Calculated properties

compound; symmetry; case; theory; result
Sc4PtNi2Al; R-3m; -1.5% biaxial strain in the (0001) plane, other dimensions held; HSE12s; "density of states within about 0.2 eV of the Fermi level 0.494 states/eV per atom; energy relative to the unstrained cell 6.512 meV/atom; mean in-plane stress, positive in tension -4.164 GPa"
Sc2TiO3; P-3m1; on the lattice of Sc2TiN3; r2SCAN meta-GGA; density of states within about 0.2 eV of the Fermi level 0.474 states/eV per atom